DFT results

CaMg2Zn (space group Cmcm) | r2SCAN meta-GGA | avg. Bader vol. (Ca): 16.4 Å³ | avg. Bader vol. (Mg): 18.9 Å³ | avg. Bader vol. (Zn): 43.6 Å³